Calculated properties

[DFT (r2SCAN)] AlCuTeS in No. 9: lattice thermal conductivity along a at 300 K by the Boltzmann equation in r2SCAN = 6.66 W/(m K), lattice thermal conductivity along b at 300 K by the Boltzmann equation in r2SCAN = 6.11 W/(m K), lattice thermal conductivity along c at 300 K by the Boltzmann equation in r2SCAN = 7.67 W/(m K), free path beyond which half of the heat is carried at 300 K by the Boltzmann equation in r2SCAN = 198.6 nm, mean lattice thermal conductivity with one isotope of each element at 300 K by the Boltzmann equation in r2SCAN = 6.98 W/(m K), share of the heat-carrying phonons' scattering that is by four-phonon collisions at 300 K by the Boltzmann equation in r2SCAN = 10.4 %